First-principles data

With optB88-vdW//rev-vdW-DF2, we obtain for NbHCp adsorbed on Si-terminated NbSi2(10-12) (remark: the same calculation in rev-vdW-DF2 missed its lab check) a formation energy (against Nb(s), CH4(g) and H2(g)) of 2.93 eV.

With DFT-HSE06, we obtain for interstitial H near the interface of Al2O3 on 4H-SiC(0001) (5.2 Å into the 4H-SiC from interface 1, the Si face, (0001), of 4H-SiC against Al2O3, bonded to 1 C + 1 Si at charge +1, bonded to 4 Si at charge -1, Fermi level at the VBM of 4H-SiC, against H2 molecules) (remark: one site in one model; not checked against measurements) a formation energy (charge +1) of 0.61 eV, a formation energy (charge 0) of 3.08 eV and a formation energy (charge -1) of 4.20 eV.

Calculations on SiH* on Si-precovered Mo(110), 14.3 Si nm⁻² (periodic surface cell of 1.12 square nanometres) with RPBE//rev-vdW-DF2 (remark: the same calculation in rev-vdW-DF2 missed its lab check on clean surfaces; the surface itself rearranges) yield a formation energy (against SiH4(g) and H2(g)) of 0.05 eV and a change in adsorption energy from the clean surface (positive if weaker) of 1.25 eV.

Calculations on an O vacancy in amorphous In-Ga-Zn oxide (In:Ga:Zn = 2:3:1) (mean over sites, Fermi level at the conduction band minimum, against ½O2) with HSE06 (relaxed in HSE06) (remark: a learned potential made the glass; not checked against measurements) yield a formation energy (charge +2) of 3.49 eV.

Calculations on Co(0001) with adsorbed Co(CO)₃ with rev-vdW-DF2 (remark: this method missed its lab check; a ligand is bound by another atom than usual) yield a formation energy (against Co(s), CH4(g), H2O(g) and H2(g)) of 3.96 eV.

With RPBE//rev-vdW-DF2, we obtain for Ru(0001) with adsorbed Ru(C₂H₅)Cl₃ (remark: the same calculation in rev-vdW-DF2 missed its lab check) a formation energy (against Ru(s), CH4(g), HCl(g) and H2(g)) of 0.24 eV.

Calculations on Ti(N(CH3)2)2(NH3)Cp adsorbed on N/Ti-terminated TiN(100) with RPBE//rev-vdW-DF2 (remark: the same calculation in rev-vdW-DF2 missed its lab check) yield a formation energy (against Ti(s), CH4(g), NH3(g) and H2(g)) of 10.50 eV.

Calculations on Si in place of C close to the boundary between the SiO₂ film and the 4H-SiC(112̄0) substrate (0.3 Å into the 4H-SiC from interface 2, at a site bonded to 1 O + 3 Si, Fermi level at the VBM of 4H-SiC, against Si and graphite) with DFT-HSE06 (remark: one site in one model; includes a wider rearrangement of the stack; not checked against measurements) yield a formation energy (charge -2) of 8.04 eV.